DFT results

CaLaAg [I4mm] by HSE06 -> electronic density of states near the Fermi level (within about 0.2 eV) 0.934 states/eV per atom, mean magnitude of the group velocity on the Fermi surface 3.929 10⁵ m/s
CaRh5 [P6/mmm, hexagonal] by SCAN -> electronic density of states near the Fermi level (within about 0.2 eV) 1.337 states/eV per atom
L12 TiPt3, +1% [001] uniaxial strain, lateral dimensions fixed by TPSS (remark: doubtful) -> electronic density of states near the Fermi level (within about 0.2 eV) 0.478 states/eV per atom, mean magnitude of the group velocity on the Fermi surface 2.370 10⁵ m/s
Ti5Au [P4/mmm] by HSEsol -> electronic density of states near the Fermi level (within about 0.2 eV) 0.738 states/eV per atom
PbHg2Te3 [P-3m1, trigonal] by r2SCAN -> electronic density of states near the Fermi level (within about 0.2 eV) 0.296 states/eV per atom
Mo4Ir2PtAg [Pmm2] by r2SCAN -> electronic density of states near the Fermi level (within about 0.2 eV) 0.549 states/eV per atom
Ti5Co4Al [P4/mmm, tetragonal] by AM05+SOC -> electronic density of states near the Fermi level (within about 0.2 eV) 1.191 states/eV per atom, largest single-site spin moment (m_max) 0.883 μ_B, magnitude of the largest atomic orbital magnetic moment 0.035 μ_B
Au2AgSn [R3m, rhombohedral], at the lattice parameters of Au2CuSn by HSE06 -> electronic density of states near the Fermi level (within about 0.2 eV) 0.252 states/eV per atom, mean magnitude of the group velocity on the Fermi surface 12.38 10⁵ m/s